orthorhombic Al3Ir (space group No. 62), In substitutional on Al (site 1 of 2), sublattice concentration 1/24; MACE-MPA-0 (machine-learned potential); substitutional energy 0.85 eV
tetragonal InBi (indium bismuthide) (space group No. 129), Ge substitutional on In, sublattice concentration 1/16; r2SCAN (remark: doubtful: it includes the strain energy of another functional's geometry); substitutional energy 0.64 eV
orthorhombic Nb4Ta2CN5 (space group No. 25), Sb substitutional on Ta (next to 6 N), sublattice concentration 1/8; PBEsol; substitutional energy 5.60 eV
hexagonal MoZr2B6 (space group No. 191), Sc substitutional on Zr, sublattice concentration 1/12; r2SCAN (remark: doubtful: it includes the strain energy of another functional's geometry); substitutional energy -0.26 eV
anti-CdI2-type dititanium oxide, B substitutional on O, sublattice concentration 1/9; LDA (remark: doubtful: it includes the strain energy of another functional's geometry); substitutional energy 5.20 eV
Mg3V2O8 (space group Cmce), P substituting for O (site 1 of 3), 1 in 16; LAK (remark: doubtful: it includes the strain energy of another functional's geometry); substitutional energy 7.59 eV
rocksalt scandium monosulfide (space group No. 225), In substitutional on Sc, sublattice concentration 1/27; PET-OMat-S (machine-learned potential); substitutional energy 3.54 eV
monoclinic Mo3TiTe8 (space group No. 8), I substitutional on Te (site 1 of 4), sublattice concentration 1/16; LDA (remark: doubtful: it includes the strain energy of another functional's geometry); substitutional energy -0.80 eV
W2C (space group P-31m), Se substituting for C (site 1 of 2), 1 in 9; PBEsol; substitutional energy 5.05 eV
orthorhombic Ga2Mg5Ca (space group No. 71), Cd substitutional on Ga, sublattice concentration 1/6; PBEsol; substitutional energy 0.25 eV
ilmenite cadmium metastannate, Ge substitutional on O, sublattice concentration 1/24; r2SCAN; substitutional energy 6.71 eV
hexagonal TiSiC2 (space group No. 186), In substitutional on Si, sublattice concentration 1/8; PBEsol; substitutional energy 3.22 eV
pyrite-type lead(IV) oxide (space group No. 205), Bi substitutional on Pb, sublattice concentration 1/16; PBEsol (remark: doubtful); substitutional energy -0.99 eV
BaTiO3 (space group Amm2), S substituting for O (next to 2 Ti), 1 in 24; HSE06; substitutional energy 3.84 eV
tetragonal AlCu2Ta (space group No. 99), Cd substitutional on Al, sublattice concentration 1/8; r2SCAN+D3(BJ); substitutional energy 1.47 eV
TiAl2 (space group I41/amd), Bi substituting for Ti, 1 in 8; HSE06; substitutional energy 3.70 eV
ZrCuSiAs-type ZnLaAsO, Cu substitutional on Zn, sublattice concentration 1/8; HSE06 (remark: doubtful: it includes the strain energy of another functional's geometry); substitutional energy 0.70 eV
orthorhombic AlGa4InP6 (space group No. 25), B substitutional on Ga (site 2 of 4), sublattice concentration 1/8; r2SCAN; substitutional energy 1.36 eV
tetragonal Ca2Ba2As2O (space group No. 139), Te substitutional on As, sublattice concentration 1/10; optB88-vdW (remark: doubtful: it includes the strain energy of another functional's geometry); substitutional energy -0.26 eV
trigonal HfCrAs2 (space group No. 164), Ta substitutional on Hf, sublattice concentration 1/8; r2SCAN; substitutional energy 1.35 eV
Ca2Ir3O8 (space group R-3m), Na substituting for Ca, 1 in 4; LDA (remark: doubtful: it includes the strain energy of another functional's geometry); substitutional energy 3.61 eV
rhombohedral IrSr4O6 (space group No. 167), Te substitutional on Ir, sublattice concentration 1/4; r2SCAN+rVV10 (remark: doubtful: it includes the strain energy of another functional's geometry); substitutional energy -1.04 eV
A15 niobium-germanium (space group No. 223), Li substitutional on Ge, sublattice concentration 1/8; PET-OMat-S (machine-learned potential); substitutional energy 2.91 eV
trigonal Al6Cu3Co (space group No. 156), Hg substitutional on Al (site 6 of 6), sublattice concentration 1/18; r2SCAN+rVV10 (remark: doubtful); substitutional energy 1.03 eV